With r²SCAN+rVV10, we obtain for Cd₅Se₄S [P3m1, no. 156] a slope of Eg versus pressure of 31.9 meV/GPa, a calculated band gap volume deformation potential of -1.77 eV, a calculated derivative of the smallest direct gap with respect to ln V of -1.77 eV and a bulk modulus under hydrostatic loading of 55.4 GPa.
Calculations on MnSiS4 [C2/m] with r²SCAN+rVV10 yield a slope of Eg versus pressure of -39.3 meV/GPa, a calculated band gap volume deformation potential of 1.11 eV, a calculated derivative of the smallest direct gap with respect to ln V of 1.36 eV, a logarithmic volume derivative of the magnetic moment of 0.21 and a bulk modulus under hydrostatic loading of 28.2 GPa.